HfIrAl$_{2}$ in Cmcm, (0 1 0) face, 19.1 Å thick layer / DFT-r2SCAN / work function φ: 3.61 eV
Ba$_{2}$Sr$_{2}$Zn in I4/mmm, (1 0 1) face, 12.1 Å thick layer / DFT-r2SCAN / density of states within about 0.2 eV of the Fermi energy: 1.399 states/eV per atom
MgCd$_{2}$SSe$_{2}$ in Immm, (1 0 0) face, 7.8 Å thick layer / DFT-r2SCAN / γ$_{surf}$: 0.63 J m-2
Ti$_{3}$MoCu$_{2}$ in P4/mmm / DFT-PBEsol / density of states within about 0.2 eV of the Fermi energy: 1.181 states/eV per atom / modulus of rigidity (Hill average): 46.94 GPa / Young's modulus (Voigt–Reuss–Hill average): 127.7 GPa / C11: 217.0 GPa / C12: 134.5 GPa / C13: 123.6 GPa
TiMoAl4 in I-4m2, neutral Al vacancy (next to 8 Al and 4 Mo), 48-atom cell, from the pure elements / DFT-r2SCAN / defect formation energy: 1.51 eV
Cs$_{2}$CaZn$_{2}$SeS$_{3}$ in Cm / DFT-r2SCAN / calculated E$_{gap}$: 2.95 eV
CdIn$_{4}$As$_{4}$Se in R3m, (11$\bar{2}$0) face, 8.6 Å thick layer / DFT-HSE06 / γ$_{surf}$: 0.48 J m-2
Cu4ZrS4 in I-42m, (001) surface, 16.0 Å film / DFT-PBEsol / electron affinity χ: 4.62 eV
Cs$_{2}$KNiF$_{6}$ in Fm$\bar{3}$m, point defect Ba$_{\mathrm{Cs}}$, sublattice concentration 1/8 / OFR2 (remark: doubtful: it includes the strain energy of another functional's geometry) / substitution energy: -3.70 eV
Ti$_{2}$CAs in R$\bar{3}$m / DFT-PBEsol / incompressibility: 172 GPa
Mg$_{2}$La$_{3}$Au$_{3}$Sn in Amm2, (0 1 0) face, 13.1 Å thick layer / DFT-HSE06 / work function φ: 3.00 eV
HfSe$_{3}$ in P2$_{1}$/m / HSEsol / calculated E$_{gap}$: 0.68 eV [experimental value: optical gap 1.02 eV (ZrSe3 type, diffuse reflectance spectroscopy)]
V$_{6}$IrNi in Pm$\bar{3}$, point defect Mn$_{\mathrm{Ni}}$, sublattice concentration 1/4 / DFT-PBEsol / density of states within about 0.4 eV of the Fermi energy: 0.922 states/eV per atom
double perovskite La$_{2}$MnNiO$_{6}$ in P2$_{1}$/c, point defect O$_{\mathrm{i}}^{×}$, 40-atom supercell / DFT-r2SCAN / total spin magnetic moment of the cell: 20 Bohr magnetons / maximum atom-resolved spin moment: 2.763 Bohr magnetons
Zr$_{3}$IrN in Cmcm, point defect Hf$_{\mathrm{Zr}}$ (15-fold site), sublattice concentration 1/18 / HSE03 / density of states within about 0.4 eV of the Fermi energy: 0.420 states/eV per atom
TiZnGa in P6$_{3}$/mmc / PET-MAD-S 1.6 (machine-learned potential) / formation energy per atom: -0.38 eV/atom
Co$_{2}$Ni$_{3}$Al$_{2}$ in C2/m / PET-OMat-S (machine-learned potential) / modulus of rigidity (Hill average): 72.44 GPa / Young's modulus (Voigt–Reuss–Hill average): 190.5 GPa / Poisson's ratio (Hill): 0.315 / longitudinal sound speed in the polycrystalline material: 6.100 km s⁻¹ / v$_{t}$ (polycrystal): 3.171 km s⁻¹ / θ$_{D}$ from elastic constants: 468.7 K
Sb$_{2}$S$_{3}$, point defect S$_{\mathrm{Sb}}^{×}$ (site 2 of 2) in a sheet, 30-atom supercell / DFT-PBEsol (remark: doubtful) / work function φ: 4.47 eV
HfPt$_{3}$Se$_{5}$Te$_{3}$ in P3m1 / r2SCAN+D3(BJ) / unit cell dimension a: 3.818 angstrom / c-axis length: 22.35 angstrom
CuIrS$_{2}$ in P2$_{1}$/m / DFT (LDA) / formation energy per atom: -0.37 eV/atom
InGa4As2Sb3 in F222, Ge substituting for Ga (site 2 of 2), 1 in 12 / PET-MAD-S 1.6 (machine-learned potential) / substitution energy: 0.99 eV
SrCaAuAsO$_{6}$ in Cm / DFT-PBEsol / formation energy per atom: -1.76 eV/atom
Ti$_{2}$CrIr in Fm$\bar{3}$m, (1 1 0) face, 4.3 Å thick layer / r2SCAN+rVV10 / density of states within about 0.2 eV of the Fermi energy: 0.833 states/eV per atom / spin polarization P close to the Fermi level: -6.83 % / maximum atom-resolved spin moment: 3.594 Bohr magnetons
chalcopyrite AgInSe2 in I-42d, Hg substituting for In, 1 in 10 / LAK (remark: doubtful: it includes the strain energy of another functional's geometry) / substitution energy: 2.56 eV